First-principles data

| formula | space group | theory | result |
|---|---|---|---|
| Y2Pt3AgSi4 | P-4m2 | r²SCAN | electrons per atom (filled shells, Y 4d) 2.2; band centre from the Fermi level (filled shells, Y 4d) -2.78 eV; electrons per atom (filled shells, Pt 5d) 8.9; band centre from the Fermi level (filled shells, Pt 5d) -4.58 eV; electrons per atom (filled shells, Ag 4d) 9.7; band centre from the Fermi level (filled shells, Ag 4d) -5.85 eV |
| HfTe4Cl6 | P-1, no. 2 | r2SCAN+rVV10 | electrons per atom (filled shells, Hf 5d) 2.4; electrons per atom (filled shells, Te 5s) 1.9; band centre from the valence band top (filled shells, Te 5s) -10.52 eV; electrons per atom (filled shells, Te 5p) 3.7; band centre from the valence band top (filled shells, Te 5p) -2.27 eV; electrons per atom (filled shells, Cl 3p) 5.5 |
| nickel tin phosphide Ni10Sn5P3 | P-1, no. 2 | r²SCAN | electrons per atom (filled shells, Ni 3d) 8.9; band centre from the Fermi level (filled shells, Ni 3d) -2.38 eV; electrons per atom (filled shells, Sn 5s) 1.5; band centre from the Fermi level (filled shells, Sn 5s) -7.93 eV; electrons per atom (filled shells, Sn 5p) 2.8; band centre from the Fermi level (filled shells, Sn 5p) -3.89 eV |
| rhombohedral LaOF | - | r²SCAN | electrons per atom (filled shells, F 2p) 5.5; band centre from the valence band top (filled shells, F 2p) -3.82 eV |
| Fr3(NH3)4F3 | I-43d, no. 220 | r²SCAN | electrons per atom (filled shells, N 2p) 4.4; band centre from the valence band top (filled shells, N 2p) -3.18 eV; electrons per atom (filled shells, H 1s) 0.5; band centre from the valence band top (filled shells, H 1s) -5.33 eV; electrons per atom (filled shells, F 2p) 5.8; band centre from the valence band top (filled shells, F 2p) -1.17 eV |
| sodium uranium molybdenum oxide Na4UMo4O16 | I41/a, no. 88 | r2SCAN+U | electrons per atom (filled shells, U 6d) 1.4; band centre from the valence band top (filled shells, U 6d) -5.05 eV; electrons per atom (filled shells, U 5f) 2.6; band centre from the valence band top (filled shells, U 5f) -0.98 eV; electrons per atom (filled shells, Mo 4d) 3.4; band centre from the valence band top (filled shells, Mo 4d) -5.32 eV |
| CsYMgI6 | P312 | r2SCAN+rVV10 | electrons per atom (filled shells, Cs 5p) 6.0; band centre from the valence band top (filled shells, Cs 5p) -7.22 eV; electrons per atom (filled shells, Y 4d) 1.7; electrons per atom (filled shells, I 5p) 5.5; band centre from the valence band top (filled shells, I 5p) -1.13 eV |
| potassium thorium molybdenum oxide K8ThMo6O24 | P-1, no. 2 | r²SCAN | electrons per atom (filled shells, Mo 4d) 3.4; band centre from the valence band top (filled shells, Mo 4d) -3.23 eV; electrons per atom (filled shells, O 2p) 4.8; band centre from the valence band top (filled shells, O 2p) -1.53 eV |